DFT results

crystal  method  Ta-P bond length in the first product (bond formed by the reaction) [angstrom]  Mayer bond index for the Ta-P bond formed in the first product  Hirshfeld charge q(Ta) in the first product [e]  new H–C bond length in the second product [angstrom]  second-product Mayer bond order for the newly created H–C bond
gas-phase reaction CpTa(CO)4 + PH3 → Ta(PH2)(CO)4 + C5H6  ωB97X-D3(BJ)  2.43  1.12  0.20  1.11  0.92